Relaxed structures from a DFT study of interstitial O at the threading screw (c-type) dislocation in AlN (P63mc)

They can include metastable forms and reference structures, such as a clean host or a free molecule. Learned potentials proposed many of the starting structures, and made any amorphous part.

The host after the guest has left (336 Al and 336 N atoms), relaxed in r2SCAN:
672
Lattice="17.0646 -18.8737 2.4891 20.2065 18.8737 -2.4891 0 0 9.9566" pbc="T T T"
N 26.654 11.668 -1.412
N 17.373 11.694 -1.299
N 15.821 14.382 -1.256
N 20.468 11.693 -1.186
N 23.563 11.689 -1.225
N 18.922 14.405 -1.068
Al 14.228 9.915 -1.001
N 22.025 14.399 -1.031
Al 26.675 9.865 -0.872
Al 15.793 7.237 -0.81
Al 25.103 7.188 -0.751
Al 15.791 12.574 -0.789
N 20.472 17.101 -0.773
Al 17.348 9.897 -0.745
Al 23.564 9.884 -0.684
Al 25.132 12.57 -0.666
Al 18.89 7.197 -0.636
Al 21.996 7.192 -0.616
Al 20.455 9.888 -0.639
Al 18.909 12.586 -0.596
Al 22.021 12.58 -0.558
Al 17.329 4.511 -0.548
Al 20.428 4.502 -0.463
Al 23.532 4.5 -0.523
Al 17.352 15.268 -0.461
Al 20.471 15.272 -0.364
Al 18.871 1.811 -0.229
Al 21.954 1.809 -0.223
N 4.924 4.519 -0.102
Al 1.825 0.884 0.101
Al 4.916 0.886 0.099
Al 35.99 0.879 0.144
N 31.218 1.798 0.143
N 7.986 4.637 0.104
Al 14.104 -0.928 0.202
N 9.338 2.095 0.184
N 32.829 4.488 0.182
Al 26.504 -0.894 0.262
Al 7.953 0.935 0.259
Al 32.857 0.873 0.279
N 9.601 7.241 0.412
Al 15.76 -3.591 0.494
Al 25.067 -3.579 0.526
Al 6.465 3.608 0.487
N 11.071 -4.522 0.604
Al 29.638 -1.09 0.579
N 11.158 4.532 0.597
N 11.16 9.942 0.561
N 29.768 -4.484 0.72
Al 11.061 1.507 0.681
N 29.684 4.473 0.656
Al 12.664 -3.543 0.827
Al 7.985 6.373 0.815
N 12.706 7.235 0.774
Al 26.619 -6.286 0.902
Al 31.333 3.574 0.891
Al 9.452 3.792 0.891
N 28.181 7.181 0.871
N 14.256 9.934 0.902
Al 28.112 -3.661 0.951
N 12.865 1.978 1.042
N 26.637 9.868 1.029
N 7.991 -4.499 1.063
N 14.272 4.571 1.107
N 26.549 4.564 1.12
N 15.808 7.229 1.091
N 25.058 7.209 1.148
N 15.817 12.619 1.103
Al 11.134 -6.308 1.18
N 31.324 -1.824 1.164
N 9.578 -1.743 1.233
Al 29.587 1.25 1.161
Al 11.117 6.331 1.178
N 17.361 9.909 1.153
N 23.54 9.899 1.217
N 25.104 12.59 1.237
Al 9.575 -9.019 1.317
Al 29.738 -6.26 1.305
N 27.878 1.978 1.283
Al 29.773 6.266 1.258
N 18.891 7.189 1.263
N 21.979 7.19 1.285
Al 12.671 9.03 1.334
N 20.451 9.897 1.261
N 18.918 12.608 1.302
N 22.01 12.601 1.342
N 4.919 -4.484 1.358
N 17.329 4.483 1.352
N 20.418 4.479 1.438
N 23.502 4.489 1.376
N 17.379 15.315 1.431
Al 9.576 -3.627 1.517
N 6.448 -1.779 1.538
Al 28.225 8.968 1.465
Al 14.224 11.726 1.503
N 20.473 15.302 1.534
Al 8.027 -6.315 1.556
N 15.751 1.753 1.586
N 24.975 1.795 1.573
Al 12.696 3.696 1.567
Al 28.122 3.736 1.6
Al 26.632 6.338 1.641
Al 14.229 6.362 1.588
Al 15.782 9.025 1.64
Al 31.285 -3.579 1.661
N 3.372 -1.774 1.683
N 34.402 -1.764 1.68
N 18.851 1.772 1.673
N 21.938 1.775 1.679
Al 25.1 8.991 1.724
Al 26.663 11.642 1.672
Al 17.323 6.306 1.824
Al 18.892 8.993 1.814
Al 21.999 8.99 1.844
Al 17.349 11.696 1.773
Al 15.789 14.398 1.785
Al 6.485 -3.615 1.925
Al 15.757 3.613 1.922
Al 25.068 3.626 1.95
Al 20.432 6.296 1.919
Al 23.537 6.301 1.861
Al 20.458 11.686 1.89
Al 23.564 11.682 1.855
N 17.283 -0.932 1.992
N 20.395 -0.925 1.979
N 23.478 -0.924 2.003
N 1.818 0.923 2.001
N 4.918 0.932 2.005
N 35.978 0.923 2.039
Al 18.911 14.381 2.013
Al 22.023 14.376 2.047
Al 3.377 -3.605 2.091
N 14.081 -0.978 2.122
N 26.468 -0.882 2.111
N 7.957 0.944 2.123
Al 18.864 3.604 2.08
Al 21.969 3.604 2.089
Al 7.897 -0.884 2.232
Al 10.678 -0.713 2.213
Al 14.12 0.948 2.193
N 32.84 0.91 2.174
Al 26.518 0.959 2.204
N 18.877 -14.376 2.337
N 18.859 -3.617 2.259
N 21.974 -3.611 2.277
Al 32.756 -0.973 2.311
Al 4.913 -0.911 2.347
N 29.315 -0.289 2.341
Al 17.294 0.909 2.34
Al 20.473 17.07 2.296
N 15.75 -14.388 2.427
N 20.425 -6.296 2.441
N 15.744 -3.627 2.39
N 25.087 -3.595 2.429
Al 1.821 -0.911 2.391
Al 35.97 -0.915 2.395
Al 20.398 0.91 2.369
Al 23.484 0.916 2.353
N 10.977 1.005 2.444
N 6.483 3.631 2.393
N 17.314 -11.699 2.516
N 20.43 -11.675 2.489
N 18.87 -8.995 2.522
N 17.311 -6.311 2.492
N 23.546 -6.285 2.541
N 23.529 -11.623 2.612
N 15.759 -9.022 2.631
N 21.982 -8.967 2.558
N 14.192 -11.705 2.687
N 25.11 -8.953 2.745
N 14.205 -6.356 2.691
N 12.636 -3.693 2.732
Al 15.728 -1.775 2.728
Al 18.848 -1.786 2.664
Al 21.946 -1.78 2.677
Al 3.369 1.784 2.683
N 9.557 3.712 2.75
N 8.031 6.348 2.715
N 26.668 -6.246 2.805
N 28.204 -3.509 2.811
Al 25.014 -1.758 2.783
Al 34.425 1.743 2.797
Al 6.447 1.793 2.782
N 31.288 3.592 2.785
Al 17.328 -15.3 2.881
Al 20.433 -15.29 2.861
N 12.641 -9.016 2.884
Al 20.419 -4.479 2.913
Al 28.1 -1.601 2.913
Al 14.216 -15.313 3.034
Al 18.881 -12.599 3.036
N 11.077 -11.707 2.992
Al 17.319 -4.489 2.966
Al 23.528 -4.468 3
Al 4.916 4.495 2.973
Al 15.774 -12.612 3.133
Al 21.979 -12.573 3.085
Al 17.332 -9.91 3.145
Al 20.43 -9.883 3.111
Al 18.878 -7.19 3.071
Al 21.978 -7.166 3.101
N 11.088 -6.321 3.081
N 29.686 0.969 3.13
Al 9.497 1.864 3.051
N 11.158 6.302 3.079
Al 23.525 -9.843 3.229
N 9.538 -9.009 3.216
Al 15.786 -7.224 3.192
N 29.784 -6.201 3.211
Al 14.239 -4.555 3.177
Al 31.402 1.77 3.176
Al 7.982 4.542 3.234
N 29.745 6.272 3.159
N 12.709 9.002 3.235
Al 14.226 -9.919 3.322
Al 25.089 -7.148 3.283
Al 26.639 -4.421 3.273
Al 12.724 -1.971 3.322
Al 32.879 4.461 3.263
Al 12.671 -12.616 3.374
N 9.435 -3.732 3.387
N 28.198 8.964 3.366
N 14.269 11.705 3.401
Al 26.64 -9.84 3.485
Al 12.68 -7.226 3.476
N 7.967 -6.341 3.457
N 12.665 3.536 3.465
N 28.153 3.687 3.48
N 14.243 6.289 3.483
N 26.62 6.303 3.542
Al 9.569 7.223 3.481
N 15.806 8.993 3.539
Al 11.123 -9.921 3.619
Al 28.195 -7.13 3.604
N 31.345 -3.445 3.588
N 25.089 8.98 3.624
Al 11.129 9.929 3.638
N 26.647 11.655 3.573
Al 11.106 -4.533 3.67
Al 11.074 4.518 3.695
Al 29.801 4.495 3.749
N 17.341 6.276 3.724
N 18.912 8.973 3.713
N 22.003 8.98 3.745
N 17.393 11.667 3.669
N 15.902 14.337 3.672
Al 9.573 -7.229 3.839
Al 29.73 -4.394 3.793
N 6.445 -3.58 3.836
N 10.971 -1.37 3.808
N 15.776 3.569 3.814
N 20.441 6.273 3.819
N 23.533 6.276 3.762
N 20.475 11.685 3.791
N 23.564 11.69 3.755
N 25.075 3.584 3.852
Al 12.661 7.216 3.862
Al 28.228 7.174 3.949
N 18.953 14.386 3.912
N 22.039 14.396 3.948
N 3.359 -3.574 3.99
N 18.875 3.575 3.978
N 21.977 3.574 3.989
Al 14.225 9.909 3.979
N 7.92 -0.866 4.08
N 14.113 0.866 4.108
N 26.594 0.9 4.082
Al 28.122 1.915 4.062
Al 26.671 9.859 4.112
Al 7.981 -4.605 4.179
Al 9.298 -2.062 4.21
N 4.902 -0.875 4.246
N 32.823 -0.857 4.23
N 17.296 0.876 4.233
Al 14.191 4.5 4.16
Al 26.642 4.541 4.226
Al 15.771 7.204 4.168
Al 25.099 7.196 4.235
Al 17.35 9.877 4.231
Al 15.825 12.548 4.174
N 20.532 17.101 4.197
N 1.82 -0.877 4.288
N 35.987 -0.871 4.283
N 20.416 0.88 4.268
N 23.524 0.883 4.254
Al 12.447 1.773 4.267
Al 18.884 7.186 4.34
Al 20.455 9.882 4.339
Al 23.562 9.886 4.297
Al 25.133 12.572 4.313
Al 4.919 -4.508 4.437
Al 17.305 4.499 4.427
Al 21.995 7.189 4.363
Al 18.919 12.571 4.382
Al 22.024 12.579 4.421
Al 20.427 4.496 4.515
Al 23.542 4.499 4.454
Al 17.398 15.262 4.503
N 15.799 -1.831 4.624
N 18.884 -1.814 4.564
N 22.001 -1.805 4.579
N 3.394 1.813 4.584
Al 15.696 1.806 4.605
Al 20.493 15.271 4.609
Al 6.451 -1.81 4.675
N 25.148 -1.787 4.689
Al 31.299 -1.818 4.694
Al 34.412 -1.796 4.714
N 6.531 1.817 4.684
Al 18.851 1.808 4.742
Al 25.096 1.821 4.657
N 34.432 1.802 4.697
N 17.322 -15.268 4.781
N 20.438 -15.259 4.763
N 20.441 -4.497 4.814
Al 3.37 -1.809 4.766
N 28.328 -1.72 4.838
Al 21.974 1.809 4.755
N 14.198 -15.283 4.931
N 18.883 -12.58 4.937
N 17.327 -4.517 4.866
N 23.574 -4.481 4.903
N 9.71 1.87 4.909
N 4.946 4.508 4.876
N 15.762 -12.594 5.033
N 21.996 -12.558 4.987
N 17.329 -9.909 5.045
N 20.441 -9.878 5.012
N 18.884 -7.199 4.972
N 22.002 -7.174 5.003
N 31.373 1.879 5.036
N 23.555 -9.85 5.129
N 15.786 -7.249 5.093
N 14.266 -4.633 5.073
Al 17.339 -0.885 5.064
Al 20.434 -0.883 5.057
Al 23.549 -0.87 5.091
Al 1.835 0.885 5.079
Al 4.95 0.884 5.087
Al 36 0.877 5.125
N 8.063 4.533 5.125
Al 17.33 -17.099 5.19
N 14.206 -9.914 5.224
N 25.13 -7.158 5.183
N 26.727 -4.442 5.174
N 12.916 -2.091 5.156
Al 14.302 -0.932 5.229
Al 26.693 -0.827 5.167
Al 8.142 0.929 5.188
N 32.845 4.493 5.167
N 12.647 -12.601 5.274
Al 18.883 -3.583 5.338
N 29.605 -1.008 5.319
Al 32.918 0.884 5.279
Al 18.881 -14.397 5.414
N 26.676 -9.854 5.384
N 12.652 -7.232 5.379
Al 21.991 -3.573 5.353
N 9.612 7.221 5.38
Al 15.771 -14.414 5.501
N 11.095 -9.917 5.519
N 28.248 -7.152 5.503
Al 20.433 -6.275 5.519
Al 15.787 -3.605 5.455
Al 25.107 -3.554 5.513
Al 6.486 3.59 5.481
N 11.158 9.914 5.537
Al 17.33 -11.71 5.593
Al 20.43 -11.684 5.566
Al 18.881 -8.992 5.598
Al 21.98 -8.964 5.638
Al 17.335 -6.299 5.566
Al 23.542 -6.259 5.621
N 11.094 -4.525 5.569
Al 29.875 0.936 5.604
N 11.179 4.522 5.588
N 29.751 4.481 5.643
Al 23.52 -11.649 5.698
Al 15.79 -9.028 5.712
N 9.544 -7.224 5.74
N 29.848 -4.417 5.704
Al 11.192 -1.504 5.657
Al 14.226 -11.716 5.766
Al 25.09 -8.951 5.82
Al 14.267 -6.368 5.784
Al 9.584 3.544 5.811
Al 8.023 6.313 5.785
N 12.704 7.215 5.759
N 28.196 7.174 5.849
Al 26.655 -6.238 5.872
Al 12.8 -3.788 5.861
Al 28.223 -3.479 5.899
Al 31.357 3.566 5.908
N 14.261 9.905 5.879
Al 12.679 -9.022 5.963
N 9.387 -1.973 6.022
N 28.272 1.774 5.987
N 14.261 4.499 6.043
N 26.653 9.881 6.011
Al 11.128 -11.71 6.072
Al 11.135 -6.324 6.147
N 7.98 -4.565 6.083
N 26.643 4.473 6.115
N 15.805 7.201 6.064
N 25.092 7.179 6.133
N 17.375 9.875 6.13
N 15.863 12.536 6.075
N 12.677 1.745 6.209
Al 11.114 6.305 6.167
Al 29.781 6.255 6.249
N 18.901 7.177 6.241
N 20.461 9.887 6.24
N 23.555 9.89 6.197
N 25.119 12.597 6.213
Al 9.58 -9.018 6.295
Al 29.75 -6.232 6.281
N 4.923 -4.478 6.336
N 17.335 4.482 6.33
N 21.997 7.177 6.264
Al 12.673 9.01 6.313
N 18.932 12.589 6.284
N 22.023 12.596 6.321
N 20.439 4.471 6.416
N 23.547 4.46 6.356
Al 28.232 8.965 6.444
N 17.401 15.288 6.413
Al 9.556 -3.692 6.543
N 31.757 -1.89 6.534
N 15.806 1.78 6.509
Al 12.675 3.629 6.497
Al 28.24 3.55 6.513
Al 14.224 6.314 6.541
Al 14.238 11.693 6.472
N 20.493 15.297 6.509
Al 8.022 -6.356 6.559
N 34.59 -1.781 6.61
N 6.502 -1.75 6.571
N 25.145 1.732 6.561
N 18.884 1.772 6.643
Al 26.671 6.281 6.618
Al 15.785 9.001 6.613
Al 26.688 11.668 6.649
Al 31.43 -3.689 6.716
N 3.403 -1.77 6.667
N 21.996 1.765 6.654
Al 25.12 8.979 6.7
Al 17.329 6.301 6.802
Al 23.558 6.282 6.838
Al 18.904 8.978 6.794
Al 22.012 8.982 6.821
Al 17.375 11.652 6.757
Al 23.581 11.679 6.831
Al 15.87 14.273 6.803
Al 6.495 -3.61 6.905
Al 15.767 3.615 6.9
Al 25.121 3.584 6.931
Al 20.444 6.288 6.897
Al 20.473 11.677 6.869
N 17.338 -0.932 6.969
N 20.442 -0.925 6.957
N 23.574 -0.933 6.985
N 1.845 0.926 6.98
N 4.963 0.934 6.983
N 36.013 0.928 7.029
Al 18.937 14.367 6.986
Al 22.042 14.372 7.024
N 17.338 -17.066 7.09
Al 3.389 -3.602 7.072
N 26.801 -1.005 7.091
N 14.298 -0.942 7.093
Al 30.375 -0.839 7.083
N 8.167 0.981 7.108
Al 18.878 3.603 7.053
Al 21.993 3.596 7.067
N 18.879 -3.617 7.238
Al 8.133 -0.946 7.177
Al 11.568 0.721 7.186
Al 14.353 0.886 7.204
Al 26.722 0.883 7.218
N 32.946 0.924 7.151
N 18.885 -14.379 7.315
N 21.995 -3.612 7.252
Al 4.959 -0.907 7.33
Al 33.136 -0.907 7.345
Al 17.34 0.911 7.312
Al 20.435 0.91 7.343
Al 23.556 0.908 7.328
Al 20.511 17.06 7.287
N 15.758 -14.388 7.403
N 20.433 -6.299 7.419
N 15.77 -3.629 7.361
N 25.119 -3.615 7.403
N 11.279 -0.998 7.417
Al 1.861 -0.908 7.371
Al 36.072 -0.912 7.383
N 6.503 3.628 7.377
N 17.318 -11.7 7.494
N 20.438 -11.681 7.468
N 18.875 -8.998 7.5
N 21.99 -8.978 7.537
N 17.32 -6.315 7.468
N 23.551 -6.289 7.52
N 23.551 -11.658 7.595
N 15.762 -9.02 7.613
Al 18.885 -1.785 7.645
N 14.196 -11.701 7.668
N 25.109 -8.972 7.719
N 14.221 -6.344 7.685
N 12.695 -3.708 7.72
Al 15.806 -1.792 7.75
Al 21.994 -1.78 7.653
Al 25.133 -1.768 7.736
Al 3.397 1.787 7.658
Al 6.52 1.776 7.717
N 9.612 3.696 7.717
N 8.042 6.356 7.677
Al 20.445 -15.292 7.839
N 26.667 -6.293 7.766
N 28.236 -3.625 7.798
Al 34.456 1.774 7.8
N 31.26 3.5 7.8
Al 17.335 -15.3 7.859
N 12.643 -9.01 7.863
Al 17.334 -4.495 7.941
Al 20.434 -4.48 7.891
Al 14.229 -15.313 8.011
Al 18.885 -12.6 8.015
N 11.084 -11.7 7.973
N 11.093 -6.297 8.048
Al 23.54 -4.468 7.981
Al 12.757 -1.861 8.021
Al 4.927 4.489 7.955
Al 15.777 -12.612 8.112
Al 21.988 -12.585 8.066
Al 17.334 -9.911 8.125
Al 20.434 -9.888 8.09
Al 18.883 -7.192 8.05
Al 21.983 -7.173 8.079
Al 31.178 1.621 8.1
N 11.161 6.323 8.069
Al 23.532 -9.868 8.205
N 9.543 -8.996 8.197
Al 15.794 -7.223 8.18
N 29.784 -6.273 8.18
Al 14.269 -4.539 8.204
Al 26.635 -4.49 8.238
Al 32.854 4.42 8.242
Al 8.009 4.555 8.163
N 29.727 6.219 8.151
N 12.71 9.012 8.213
Al 14.227 -9.917 8.304
Al 25.086 -7.171 8.257
Al 28.205 -1.88 8.341
Al 9.524 1.973 8.306
N 28.197 8.953 8.343
Al 12.674 -12.616 8.357
N 9.588 -3.531 8.441
N 28.101 3.494 8.428
N 12.814 3.736 8.367
N 14.282 6.345 8.443
N 14.262 11.704 8.376
Al 26.638 -9.863 8.461
Al 12.683 -7.218 8.451
N 8.008 -6.286 8.455
N 26.625 6.267 8.514
Al 9.568 7.225 8.465
N 15.814 9.013 8.515
Al 11.125 -9.919 8.601
Al 28.19 -7.167 8.583
N 31.456 -3.778 8.567
N 25.095 8.976 8.598
Al 11.123 9.92 8.616
Al 11.178 -4.515 8.667
N 29.958 -1.354 8.703
Al 29.732 4.406 8.713
Al 11.143 4.535 8.654
N 17.35 6.288 8.705
N 23.533 6.272 8.737
N 18.91 8.985 8.695
N 22.003 8.982 8.722
Al 9.59 -7.213 8.83
Al 29.764 -4.498 8.788
N 6.477 -3.566 8.796
N 11.277 1.373 8.785
N 15.802 3.582 8.81
N 25.049 3.558 8.828
N 20.443 6.278 8.796
Al 12.676 7.231 8.829
Al 28.221 7.158 8.926
N 3.381 -3.575 8.971
N 18.885 3.577 8.953
N 21.97 3.573 8.965
Al 8.063 -4.498 9.137
N 8.143 -0.864 9.092
N 26.487 0.797 9.107
N 14.326 0.867 9.052
Al 9.812 -1.769 9.248
N 4.962 -0.874 9.223
N 33.008 -0.875 9.199
N 17.342 0.875 9.211
N 20.411 0.876 9.241
N 23.476 0.867 9.218
Al 12.951 2.065 9.185
Al 26.632 4.495 9.182
Al 14.269 4.608 9.159
Al 31.571 -2.044 9.274
N 1.85 -0.88 9.271
N 36.034 -0.884 9.284
Al 4.951 -4.5 9.412
Al 28.036 1.775 9.36
N 18.846 -1.816 9.545
N 21.952 -1.818 9.549
Al 6.561 -1.804 9.59
N 25.036 -1.837 9.624
N 3.372 1.816 9.557
N 6.455 1.834 9.613
Al 15.796 1.812 9.646
Al 25.024 1.811 9.641
N 20.449 -15.256 9.739
Al 3.411 -1.809 9.739
N 15.714 -1.818 9.652
Al 34.49 -1.824 9.746
N 34.404 1.802 9.698
N 17.33 -15.261 9.759
N 17.298 -4.511 9.845
N 20.419 -4.501 9.792
N 14.207 -15.27 9.91
N 18.882 -12.577 9.915
N 23.538 -4.5 9.881
N 12.536 -1.87 9.879
N 15.76 -12.588 10.011
N 21.998 -12.565 9.967
N 17.32 -9.9 10.025
N 20.435 -9.88 9.991
N 18.87 -7.197 9.952
N 21.988 -7.181 9.98
Al 20.401 -0.886 10.034
N 23.547 -9.859 10.104
N 15.758 -7.222 10.078
N 14.184 -4.534 10.095
N 26.636 -4.546 10.135
Al 17.294 -0.883 10.053
Al 23.488 -0.885 10.056
Al 17.355 -17.089 10.17
N 14.196 -9.917 10.204
N 25.104 -7.19 10.159
N 28.003 -1.952 10.203
N 12.632 -12.628 10.256
N 12.635 -7.227 10.35
Al 18.862 -3.584 10.315
Al 21.967 -3.579 10.332
Al 18.888 -14.394 10.392
N 26.67 -9.861 10.363
Al 15.775 -14.405 10.482
Al 20.43 -11.685 10.544
N 11.087 -9.932 10.501
N 28.226 -7.174 10.487
Al 17.321 -6.293 10.548
Al 20.422 -6.278 10.497
Al 17.327 -11.704 10.571
Al 18.875 -8.99 10.577
Al 21.975 -8.968 10.614
Al 23.527 -6.272 10.596
Al 14.213 -11.725 10.742
Al 23.523 -11.654 10.668
Al 15.774 -9.015 10.689
N 9.546 -7.219 10.727
Al 25.079 -8.966 10.799
Al 14.223 -6.316 10.756
Al 12.67 -9.02 10.939
Al 11.111 -11.737 11.05
N 17.329 -17.064 12.069
